First-principles data

Formula  Symmetry  Theory  Maximum local magnetic moment [μB]  Magnetization [T]  FM stabilisation energy against the most favourable competing order [meV per magnetic atom]
potassium ferrate(VI)  P-3m1, trigonal  r2SCAN+U  1.42  0.00  -1
Pb2NiTeO6  C2/m  r²SCAN  1.66  0.00  -32